SOGGA gives Na_Mg in MgMnO6Sc2 (space group R-3, rhombohedral) (1 in every 4 substituted) a net magnetic moment of the simulation cell (spin only) of 11 Bohr magnetons and a maximum spin magnetic moment on a single atom of 2.644 Bohr magnetons.